First-principles data

Compound & Space group & Case & Method & Remark & Result \\
\hline
GaP0.5625Sb0.4375/Ge0.96875Sn0.03125 on Ge(110) & - & - & HSE06 with spin–orbit coupling & this method failed a lab check: barrier for electrons & electron barrier from GaP$_{0.5625}$Sb$_{0.4375}$ into Ge$_{0.96875}$Sn$_{0.03125}$ -0.349 eV \\
GaAs0.625Sb0.375/AlAs0.8125Sb0.1875 on AlAs0.8125Sb0.1875(001) & - & - & HSE06 with spin–orbit coupling & - & electron barrier from GaAs$_{0.625}$Sb$_{0.375}$ into AlAs$_{0.8125}$Sb$_{0.1875}$ 0.169 eV \\
tetragonal AuIrY$_2$C & P4/mmm, tetragonal & 197Au Mössbauer spectrum & r²SCAN & - & QS(Au) -0.99 mm/s; gold electric field gradient (V$_{zz}$) -9.34 ×10²¹ V/m²; gold electric field gradient (EFG) asymmetry parameter 0.00 \\
CaCuSb & P63/mmc & - & r2SCAN with spin–orbit coupling & The undoped crystal's own electrons and holes change the coefficient by 10 μV/K or more up to 10¹⁹ per cm³ at 300 K, up to 10²⁰ at 600 K and up to 10²⁰ at 900 K, and the second set's often at heavier doping and lower temperature too. Those values, of which some even have their sign reversed, hang on the overlap, and on giving electrons and holes the same relaxation time. r2SCAN can close a real gap. HSE06 gives these bands a gap of 0.11 eV & thermopower S (undoped, a direction, 900 K) 8 μV K⁻¹ \\
K2C2O4·H2O & C2/c & holes & HSE06 with spin–orbit coupling & The holes are so heavy that they may hop rather than move in bands, which the calculation assumes & peak τ-scaled power factor σS²/τ at 300 K 5.9 ×10¹⁰ W/(m K² s) \\
cubic RhFeHf$_2$ & Fm-3m, cubic & - & r2SCAN with spin–orbit coupling & - & Rh orbital magnetic moment (spin quantization axis along a) 0.005 μ_B \\
monoclinic Ag$_2$SrGeSe$_2$S$_2$ & C2, monoclinic & - & r²SCAN & - & u$_{rms}$(S) along a at 298 K 0.108 Å; b-axis RMS displacement of S at 298 K 0.113 Å; rms displacement of S along c at 298 K 0.124 Å \\
ThOs2Ge2 & I4/mmm & - & r²SCAN & - & absolute value of the nuclear quadrupole coupling constant of osmium 115 MHz; highest pure quadrupole resonance frequency of osmium 57.7 MHz \\
monoclinic VSr$_2$N$_3$ & C2/c, monoclinic & point defect $\mathrm{Mo_{V}}$, defect formation energy minimized over growth conditions & r2SCAN with HSE06 band edges & further charges may be stable & midgap formation energy -0.53 eV \\
tetragonal NiNaK$_2$F$_6$ & I4/mmm, tetragonal & - & r2SCAN+U & - & absolute value of the nuclear quadrupole coupling constant of sodium 1.85 MHz; highest pure quadrupole resonance frequency of sodium 0.923 MHz; nickel electric field gradient (V$_{zz}$) -14.7 ×10²¹ V/m²; absolute value of the nuclear quadrupole coupling constant of nickel 57.7 MHz; highest pure quadrupole resonance frequency of nickel 28.8 MHz \\
CaHfIr2Al & I-4m2 & 193Ir Mössbauer spectrum & r²SCAN & - & QS(Ir) -3.47 mm/s; iridium electric field gradient (V$_{zz}$) -21.3 ×10²¹ V/m²; iridium electric field gradient (EFG) asymmetry parameter 0.58 \\
HfZrO4 & P21 & Zr vacancy & r2SCAN with HSE06 band edges & - & N$_{unpaired}$ (q = -3) 1 \\
tetragonal SnAu$_2$Ba$_5$ & I4/mcm, tetragonal & 197Au Mössbauer spectrum & r²SCAN & - & QS(Au) 1.96 mm/s; gold electric field gradient (V$_{zz}$) 16.3 ×10²¹ V/m²; gold electric field gradient (EFG) asymmetry parameter 0.94 \\
monoclinic Cs$_6$Br$_5$ & C2/m, monoclinic & - & r2SCAN+rVV10 & - & distance to the convex hull 54 meV atom⁻¹; E$_{coh}$ 2.92 eV atom⁻¹; density 3.49 g/cm^3 \\
tetragonal AuFeY$_2$ & P4/mmm, tetragonal & - & r2SCAN with spin–orbit coupling & - & Y orbital moment for magnetization along the c axis -0.006 μ_B; Y orbital magnetic moment (spin quantization axis along a) 0.002 μ_B \\
tetragonal IrBa$_2$N & I-42d, tetragonal & - & r2SCAN+rVV10 & - & iridium electric field gradient (V$_{zz}$) -56.7 ×10²¹ V/m²; iridium electric field gradient (EFG) asymmetry parameter 0.00 \\